DFT results

With DFT (LDA), we obtain for Al3Cu2 in P-3m1 (remark: without LO-TO splitting) a maximum zone-center phonon frequency (no LO-TO splitting) of 372 1/cm.
With DFT-PBEsol, we obtain for InPTi2 in P6_3/mmc (remark: without LO-TO splitting) a maximum zone-center phonon frequency (no LO-TO splitting) of 441 1/cm.
Calculations on GeSn9 in R3m (under biaxial strain of -1.5% in the (0001) plane) with SevenNet-l3i5 (machine-learned potential) (remark: without LO-TO splitting) yield a maximum zone-center phonon frequency (no LO-TO splitting) of 198 1/cm.
With DFT-PBEsol, we obtain for Sb2V in I4/mcm (under biaxial strain of -1% in the (110) plane) (remark: without LO-TO splitting) a maximum zone-center phonon frequency (no LO-TO splitting) of 255 1/cm.